{"formula": "amorphous InGaZnO₄ with a low mass density of 4.75 g cm⁻³", "case": "Ga atom (bonded to 4 O; 3.96 Å from the defect) at an O vacancy holding two H (charge 0; as two H on metals; the missing O was bonded to 1 In and 3 Zn; nearest metals Zn at 1.9 Å, In at 2.0 Å, Zn at 2.1 Å, Zn at 2.9 Å and Zn at 3.1 Å)", "xc": "DFT-r2SCAN", "remark": "such values missed their lab check; a learned potential made the glass", "⁷¹Ga QCC (C_Q) [MHz]": 15.9, "quadrupole asymmetry parameter η": 0.65}